First-principles data

| compound | symmetry | system | method | remark | initial-state component of the Te 3d XPS chemical shift, referenced to tellurium substituting for silicon in the +2 charge state [eV] |
|---|---|---|---|---|---|
| diamond cubic Si | Fd-3m | Ge on Si's site next to Te on Si's site, charge 0, atom: Te with 3 Si at 2.63 to 2.66 Å and 1 Ge at 2.76 Å, part of the defect | r²SCAN ΔSCF | such values missed their lab check, which had only other elements; one k-point can split like atoms by about 0.3 eV | -1.11 |